The (101) surface of Y5Zn (space group P4/mmm) (10.2 Å film) was studied in WC, where its workfunction equals 2.3 eV. Within r2SCAN, Nb$_4$RhPt$_3$ (space group P4/mmm) is found to have a unit-cell edge length a of 2.810 angstrom and a lattice constant c of 16.24 angstrom.